First-principles data

We ran HSE06 ΔSCF on r2SCAN geometries on an O atom (neighbours Ga at 1.81 Å (which has 4 O), Ga at 1.86 Å (4 O), In at 2.08 Å (5 O)) in low-density non-crystalline InGaZnO4 (mass density 4.75 g/cm³) (melt-quench model no. 4, without defects) (remark: not checked against measurements; a learned potential made the glass) and found that its oxygen 1s core-level binding energy minus its mean value in the film without defects is 0.53 eV.

We ran r2SCAN ΔSCF on HSE06 geometries on an O atom (bonded to 2 Si at 1.61 to 1.65 Å with an angle of 149°; 3.4 Å from the defect's centre; 0.6 Å into the amorphous SiO2 from the interface) at a Si dangling bond (backed by three Si, a centre of the Pb family) (charge -1; 0.9 Å into the Si from the interface) in a stack of SiO2 on Si(001) (model 2) (remark: atoms' shifts narrowly missed their lab check; one small model of the interface) and found that its O 1s BE shift vs. the same atom without the defect is -0.63 eV.

When a defect pair of substitutional C on the Si site and a Li interstitial defect in alpha-quartz silicon(IV) oxide (charge +1, atom: O with 1 C at 1.43 Å, 1 Si at 1.68 Å and 1 Li at 1.95 Å, 1.4 Å from the defect) is calculated with PBEsol ΔSCF on r2SCAN geometries (remark: such values missed their lab check), the O 1s XPS chemical shift relative to the defect-free host is 1.64 eV.

We ran r2SCAN ΔSCF on an O atom (neighbours In at 2.10 Å (which has 5 O), In at 2.12 Å (5 O), In at 2.12 Å (5 O), In at 2.52 Å (6 O); 2.74 Å from the defect) at an O vacancy (charge +2; the missing O was bonded to 3 In and 1 Zn; nearest metals In at 2.3 Å, In at 2.4 Å, In at 2.4 Å, Zn at 2.7 Å and Ga at 3.6 Å) in In-Ga-Zn oxide (amorphous, 4:1:1 metal atomic ratio) (remark: not checked against measurements; a learned potential made the glass; includes a lasting rearrangement of the glass; without the cell's charged background, about 0.2 eV higher per unit of positive charge) and found that its oxygen 1s core-level binding energy minus its mean value in the film without defects is 0.19 eV.

We ran r2SCAN ΔSCF on substitutional Ge on the Zn site in zinc monoxide (ZnO) (charge +2, atom: O with 1 Ge at 1.79 Å and 3 Zn at 2.11 to 2.13 Å, 1.8 Å from the defect) (remark: such values missed their lab check) and found that its O 1s XPS chemical shift relative to the defect-free host is 2.05 eV, its O 1s initial-state CLS vs. defect-free bulk is 2.01 eV and its final-state relaxation contribution to the O 1s BE shift from the perfect-lattice value is 0.04 eV.

When an O atom (neighbours Zn at 1.97 Å (which has 4 O), Zn at 1.99 Å (4 O), Zn at 1.99 Å (4 O), In at 2.16 Å (5 O)) in non-crystalline In-Zn oxide of metal composition In:Zn = 1:3 (melt-quench model no. 1, without defects) is calculated with HSE06 ΔSCF on r2SCAN geometries (remark: not checked against measurements; a learned potential made the glass), the oxygen 1s core-level binding energy minus its mean value in the film without defects is 0.50 eV.

When ordered Hf0.5Zr0.5O2 (Pc, #7) (polar orthorhombic phase, Hf and Zr in alternate (001) planes, atom: O with 2 Hf at 2.13 to 2.25 Å and 2 Zr at 2.13 to 2.26 Å) is calculated with r2SCAN ΔSCF (remark: such values missed their lab check), the O 1s core-level binding energy shift relative to the average over O sites in the perfect crystal is 0.23 eV.

When a C interstitial defect in alpha-aluminum(III) oxide (R-3c, #167) (charge +4, atom: O with 1 C at 1.43 Å and 3 Al at 1.93 to 2.16 Å, 1.4 Å from the defect) is calculated with r2SCAN ΔSCF (remark: such values missed their lab check; metastable, as the same atoms form a lower defect), the O 1s XPS chemical shift relative to the defect-free host is 3.68 eV, the O 1s initial-state CLS vs. defect-free bulk is 3.86 eV and the final-state relaxation contribution to the O 1s BE shift from the perfect-lattice value is -0.18 eV.

We ran r2SCAN ΔSCF on Al on In's site in bixbyite In2O3 (Ia-3) (charge 0, on the In site with 6 O at 2.18 Å, atom: O with 1 Al at 1.98 Å and 3 In at 2.16 to 2.24 Å, 2.0 Å from the defect) (remark: such values missed their lab check) and found that its O 1s XPS chemical shift relative to the defect-free host is -0.10 eV, its O 1s initial-state CLS vs. defect-free bulk is -0.22 eV and its final-state relaxation contribution to the O 1s BE shift from the perfect-lattice value is 0.12 eV.